## Sb4S3Te3 in C2/m
PBE+D3(BJ) results
a-axis lattice constant: 19.28 Å
lattice parameter b: 4.080 Å
cell length c: 7.057 Å
density ρ: 5.812 g cm⁻³
average nearest-neighbor distance ⟨dNN⟩: 2.796 Å
angle between the a and c axes of the conventional cell: 96.16 °

## chalcopyrite NaPN2 in I-42d, Si at the P position, 1 in 8
PBEsol results
theoretical largest energy gap near the Fermi level: 4.654 eV
theoretical HOMO-LUMO gap: 0.000 eV